{"compound": "Nb4SiCN2", "space_group": "Pmm2", "method": "PET-OMat-S (machine-learned potential)", "bulk modulus [GPa]": 230}
{"compound": "Ni2PdIn", "space_group": "P4/mmm", "method": "HSE12s", "remark": "doubtful", "bulk modulus [GPa]": 102}
{"compound": "Zn4STe3", "space_group": "I-42m", "method": "HSE06", "bulk modulus [GPa]": 53}
{"compound": "Ca2Zn3Se3TeS", "space_group": "Cm", "method": "PET-OMat-S (machine-learned potential)", "bulk modulus [GPa]": 37}
{"compound": "Nb3MoRu2", "space_group": "P4/mmm", "method": "HSE12s", "bulk modulus [GPa]": 257}
{"compound": "cristobalite-type PNO", "space_group": "I2_12_12_1", "method": "PBEsol", "bulk modulus [GPa]": 49, "experiment": "PNO (cristobalite-type, I-42d): bulk modulus 59.8 GPa (single crystal, 298 K, fourth-order Birch-Murnaghan fit to 55 GPa, single-crystal X-ray diffraction)"}
{"compound": "CdPbSe2", "space_group": "P4/mmm", "method": "vdW-DF2", "bulk modulus [GPa]": 46}
{"compound": "MgZnSe2", "space_group": "R3m", "method": "PBEsol", "bulk modulus [GPa]": 55}